First-principles data

formula & symmetry & theory & magnetization M [μB/atom] \\
\hline
La2Pt2Cd & P4/mbm & r2SCAN meta-GGA & 0.00 \\
Ni2Be3B2 & C2/c & GGA-PBE & 0.00 \\
marcasite-type osmium ditelluride & - & r²SCAN+rVV10 & 0.00 \\
Hf2Ti3Os & P3112 & r2SCAN meta-GGA & 0.00 \\
LiThFeH5 & Imm2 & r2SCAN meta-GGA & 0.00 \\
BaSr2WO6 & F-43m & r2SCAN meta-GGA & 0.00 \\
Gd4Cu2S7 & C2/m & GGA-PBE & 0.00 \\
FeVO(PO4) & C2/c & PBE+U & 0.00 \\
PdPtAu2Zn4 & P4/mmm & GGA-PBE & 0.00 \\
Sr3NiPtO6 & R-3c & r2SCAN meta-GGA & 0.00 \\
K2Cr5S8 & R-3m & GGA-PBE & 1.07 \\
YCI & C2/m & r²SCAN+D4 & 0.00 \\